Calculated properties

According to TPSS, Y<sub>2</sub>Sc<sub>3</sub>InN<sub>6</sub> (space group Pmm2) has a calculated widest gap near the Fermi level of 0.493 eV and a calculated gap between filled and empty levels of 0.493 eV. At the DFT (PBEsol) level, Cl replacing S (ClS) (next to 3 Cu and 1 Ge) in Cu<sub>2</sub>GeS<sub>3</sub> (space group Imm2) (1 in every 15 substituted) shows a substitution energy of 0.44 eV. At the BLYP level, Zr<sub>15</sub>C<sub>10</sub>N<sub>2</sub>O<sub>3</sub> (space group Cm) (closely spaced dopants) shows a density of states within about 0.4 eV of the Fermi level of 0.304 states/eV per atom. At the r²SCAN+SOC level, Ba2AuZn3 (space group Fmmm) shows a density of states within about 0.4 eV of the Fermi level of 0.660 states/eV per atom. At the mBEEF level, a (001)-oriented Na<sub>2</sub>Cu<sub>2</sub>ZrS<sub>4</sub> surface (space group C2/m) (19.5 Å thick) shows an ionization potential of 2.96 eV. According to DFT (PBEsol), Nb<sub>8</sub>Co<sub>12</sub>GaSiGe<sub>2</sub> (space group P3m1) has a volume of 12.7 Å³/atom. According to r2SCAN meta-GGA, V<sub>3</sub>Mo<sub>2</sub>Ru (space group P4/mmm) has a density of states within about 0.4 eV of the Fermi level of 0.649 states/eV per atom. According to r²SCAN+D4, a neutral Se vacancy defect (VSe) in Cs<sub>5</sub>AuO<sub>2</sub>Se (space group P4/mmm) (36-atom simulation cell, with respect to the elemental phases) (remark: doubtful: it includes the strain energy of another functional's geometry) has a formation energy of 4.17 eV. At the DFT-LDA level, a neutral S vacancy defect (VS) in W<sub>2</sub>SSe<sub>3</sub> (space group Pmm2) (24-atom simulation cell, with respect to the elemental phases) (remark: doubtful: it includes the strain energy of another functional's geometry) shows a formation energy of 3.82 eV. At the DFT-LDA level, Ag replacing Pt (AgPt) in SrPtAl<sub>6</sub> (space group P4/mmm) (1 in every 4 substituted) (remark: doubtful: it includes the strain energy of another functional's geometry) shows a substitution energy of 2.43 eV. At the r2SCAN meta-GGA level, a neutral rubidium vacancy (VRb) in RbK4CuSb2 (space group R-3m) (calculated in a cell of 32 atoms) shows a mean outward shift of the defect site's first shell of neighbours of -0.097 Å and a largest shift of a host atom of 0.244 Å. At the MACE-MPA-0 (machine-learned potential) level, a (100)-oriented Ba<sub>4</sub>SbTe<sub>2</sub>Cl surface (space group I4/mmm) (13.7 Å thick) shows a surface energy of 0.25 J/m2. At the HSE06 hybrid DFT level, CuGeNO (space group Pmc21) shows a calculated band gap of 2.33 eV. At the DFT (PBEsol) level, a neutral V-on-Nb antisite in NbVGe2Sb2 (space group P4mm) (24-atom cell) shows a density of states within about 0.4 eV of the Fermi level of 0.363 states/eV per atom. According to r2SCAN meta-GGA, a (100)-oriented Hf<sub>2</sub>Nb<sub>2</sub>CN<sub>2</sub> surface (space group Imm2) (8.8 Å thick) has a mean distance to the nearest neighbour of 2.148 Å, a distance between the film's outermost nuclei of 7.076 Å and a shortest distance between two atoms of 2.060 Å. At the rev-vdW-DF2 level, HfZrW<sub>4</sub>O<sub>16</sub> (space group C2/m) (remark: doubtful: the cell and its end members may not have kept one structure) shows an energy of mixing from ZrW2O8 and HfW2O8 in the C2/m structure of 0.086 meV/atom. According to DFT-LDA, HfNH (space group F-43m) (remark: doubtful: it includes the strain energy of another functional's geometry) has a formation energy of -1.43 eV/atom. At the HSE06 hybrid DFT level, BeZn<sub>3</sub>Se<sub>3</sub>S (space group R3m) shows a calculated band gap of 3.04 eV. At the r²SCAN+rVV10 level, a (100)-oriented AgNi<sub>2</sub>GaF<sub>8</sub> surface (space group Cmmm) (10.0 Å thick) shows a magnetic moment of 0.33 μB/atom. At the CAM-B3LYP level, Ga<sub>3</sub>Al<sub>4</sub>As<sub>7</sub> (space group I-4m2) shows a calculated widest gap near the Fermi level of 4.422 eV and a calculated gap between filled and empty levels of 4.422 eV. At the HSE06 hybrid DFT level, a neutral N antisite on the C site (NC) in Y<sub>8</sub>C<sub>3</sub>N (space group R-3m) (24 atoms/cell) shows a density of states within about 0.4 eV of the Fermi level of 0.491 states/eV per atom. According to OFR2, LaYPd<sub>4</sub>Al<sub>2</sub> (space group P-6m2) has a density of states within about 0.4 eV of the Fermi level of 0.550 states/eV per atom. According to HSE06+BSE, MgSiO<sub>3</sub> post-perovskite has a refractive index at 589 nm with excitons of 1.819. In experiments on MgSiO3 (enstatite (orthorhombic)), the refractive index is 1.65 (at 589 nm, single value). According to DFT (PBEsol), a (111)-oriented CrRh<sub>3</sub> surface (space group Pm-3m) (8.6 Å thick) has a density of states within about 0.2 eV of the Fermi level of 1.210 states/eV per atom, a spin polarisation near the Fermi level of 22.76 % and a largest spin moment on one atom of 2.469 μB. According to HSE06 hybrid DFT, Ag<sub>4</sub>In<sub>4</sub>Se<sub>3</sub>S<sub>5</sub> (space group P1) has a formation energy of -0.55 eV/atom. According to HISS, a (11-20)-oriented Sc<sub>4</sub>GaAlN<sub>2</sub> surface (space group P-6m2) (4.8 Å thick) has a density of states within about 0.2 eV of the Fermi level of 0.315 states/eV per atom. According to DFT-LDA, HfGeS (space group P4/nmm) has a calculated gap between filled and empty levels of 0.000 eV. At the r2SCAN meta-GGA level, Al3PAs2 (space group C2/m) shows a bulk modulus of 96 GPa. At the PET-OMAD-S (machine-learned potential) level, a (100)-oriented TiRuAgAl surface (space group I-4m2) (3.7 Å thick) shows a surface energy of 1.65 J/m2. According to PBE0, Sn<sub>2</sub>ZrTiO<sub>6</sub> (space group I4mm) (remark: doubtful: it includes the strain energy of another functional's geometry) has an energy of mixing from SnTiO3 and SnZrO3 in the P4mm structure of 9.771 meV/atom. According to HSE06 hybrid DFT, a neutral B vacancy defect (VB) (site 2 of 2) in Cd<sub>5</sub>B<sub>3</sub>O<sub>9</sub>F (space group Cm) (36 atoms/cell) has a calculated gap between filled and empty levels of 2.310 eV, a net spin moment of the cell of 1 μB and a largest spin moment on one atom of 0.364 μB. According to HSEsol, a neutral Mg antisite on the Ge site (MgGe) in YbMgGe (space group Pnma) (24 atoms/cell) has a density of states within about 0.4 eV of the Fermi level of 0.262 states/eV per atom.